1. tantalum niobium tungsten carbide (Ta4NbWC3) [P3m1]: r2SCAN+SOC (remark: doubtful: the k-mesh, or the interpolation on it, may be too coarse) density of states within about 0.2 eV of the Fermi energy 0.297 states/eV per atom
2. intermetallic Sc2RhNi [P4/mmm]: MS-PBEl density of states within about 0.2 eV of the Fermi energy 0.500 states/eV per atom, avg. Fermi velocity v_F 5.078 10⁵ m/s
3. lithium zirconium selenide (LiZrSe2) [P-3m1]: r2SCAN density of states within about 0.2 eV of the Fermi energy 0.406 states/eV per atom, avg. Fermi velocity v_F 5.166 10⁵ m/s
4. T′-phase lanthanum copper oxide: revTPSS density of states within about 0.2 eV of the Fermi energy 0.115 states/eV per atom
5. Zr3Ti3Ge2Si [P-62m]: r2SCAN density of states within about 0.2 eV of the Fermi energy 0.562 states/eV per atom
6. calcium lanthanum sulfide (Ca2LaS3) [P-3m1]: HSE06 density of states within about 0.2 eV of the Fermi energy 0.220 states/eV per atom
7. hafnium ruthenium iridium silicide (HfRuIrSi2) [I-4m2]: PBEsol density of states within about 0.2 eV of the Fermi energy 0.382 states/eV per atom, shear modulus (VRH average) 96.87 GPa, Young's modulus (Voigt–Reuss–Hill average) 253.6 GPa, second-order elastic constant C11 343.5 GPa, second-order elastic constant C12 168.8 GPa, second-order elastic constant C13 144.7 GPa
8. InGa2PSb2 [P3m1], at 4 GPa: HSE06 density of states within about 0.2 eV of the Fermi energy 0.043 states/eV per atom
9. intermetallic Zr3CoNi2Zn3 [P-62m]: PBEsol density of states within about 0.2 eV of the Fermi energy 0.844 states/eV per atom, spin polarization near the Fermi level -4.58 %, shear modulus (VRH average) 43.19 GPa, Young's modulus (Voigt–Reuss–Hill average) 118.1 GPa, second-order elastic constant C11 200.6 GPa, second-order elastic constant C12 118.8 GPa
10. intermetallic BaAuInGa2 [Imm2]: WC density of states within about 0.2 eV of the Fermi energy 0.405 states/eV per atom
11. ordered Mo0.625W0.375 [P4/mmm], on the lattice of Ta5W3: HSE12 density of states within about 0.2 eV of the Fermi energy 0.381 states/eV per atom
12. intermetallic InSn [P4/mmm], at 3 GPa: optB88-vdW density of states within about 0.2 eV of the Fermi energy 0.525 states/eV per atom, avg. Fermi velocity v_F 11.04 10⁵ m/s
13. Ba3PtAu2Sb3 [R32]: SCAN+rVV10 density of states within about 0.2 eV of the Fermi energy 0.202 states/eV per atom
14. SrMgZnAl [F-43m], at 1.5 GPa: HSE06 density of states within about 0.2 eV of the Fermi energy 0.299 states/eV per atom, avg. Fermi velocity v_F 9.501 10⁵ m/s
15. intermetallic TaRh2 [Cmcm], on the lattice of TaPt2: PBEsol+SOC density of states within about 0.2 eV of the Fermi energy 1.000 states/eV per atom
16. yttrium cobalt silicide (YCo2Si2) [I4/mmm]: SG4 density of states within about 0.2 eV of the Fermi energy 0.561 states/eV per atom
17. rutile ruthenia, +1% biaxial strain in the (110) plane: r2SCAN+SOC density of states within about 0.2 eV of the Fermi energy 0.504 states/eV per atom, E_strained − E_unstrained 4.380 meV per atom, avg. in-plane stress (+ = tension) 6.659 GPa
18. ZrTe [P-6m2]: PBEsol density of states within about 0.2 eV of the Fermi energy 0.149 states/eV per atom
19. intermetallic Pd4AuCuSn2 [Amm2]: SOGGA density of states within about 0.2 eV of the Fermi energy 0.429 states/eV per atom
20. B2 VRu: PBEsol density of states within about 0.2 eV of the Fermi energy 1.584 states/eV per atom, avg. Fermi velocity v_F 3.063 10⁵ m/s, shear modulus (VRH average) 89.56 GPa, Young's modulus (Voigt–Reuss–Hill average) 242.4 GPa, VRH Poisson's ratio 0.353, polycrystalline longitudinal elastic wave velocity v_l 6.403 km/s
21. chalcopyrite CuTlTe2, -0.5% biaxial strain in the (001) plane: r2SCAN+SOC density of states within about 0.2 eV of the Fermi energy 0.084 states/eV per atom, E_strained − E_unstrained 0.285 meV per atom, avg. in-plane stress (+ = tension) -0.268 GPa
22. intermetallic LuAu2In2 [I4/mmm]: HSE12 (remark: doubtful) density of states within about 0.2 eV of the Fermi energy 0.335 states/eV per atom
23. copper nickel hydride (CuNiH3) [Pm-3m], on the lattice of LiNiH3: r2SCAN+rVV10 density of states within about 0.2 eV of the Fermi energy 0.148 states/eV per atom, highest spin moment of any atom 0.000 μ_B
24. palladium iridium germanide (PdIrGe) [P4/nmm]: r2SCAN density of states within about 0.2 eV of the Fermi energy 0.624 states/eV per atom, direction-averaged ω_p 4.733 eV, ħω_p,ab 4.920 eV, c-axis Drude plasma frequency 4.335 eV, direction-averaged ρλ 10.58 10⁻¹⁶ Ω m², ρλ figure of merit for basal-plane transport 10.16 10⁻¹⁶ Ω m²